Computed values

1. Sr2MoW3S12 (space group C2): r2SCAN meta-GGA average distance from W to its 7 nearest neighbors 2.466 Å, average distance from Mo to its 7 nearest neighbors 2.473 Å